crystal	space group	case	method	average DOS within approximately ±0.4 eV of the Fermi level [states/eV per atom]
W$_4$TaSi$_{10}$	I4/mmm, no. 139	Re$_\text{W}$ defect (site 1 of 2), Re doping level: 25%	HISS	0.147
CoPdO$_2$ delafossite	-	Hf$_\text{Co}$ defect, sublattice concentration 1/7	HSE06	0.148
PdY$_2$Ca	P4/mmm, no. 123	neutral V$_\text{Pd}$ defect, periodic cell with 32 atoms	r2SCAN+rVV10	0.998
Pd$_9$Hf$_2$La	P4/mmm, no. 123	neutral V$_\text{Pd}$ defect (site 3 of 4), periodic cell with 24 atoms	PBEsol	0.133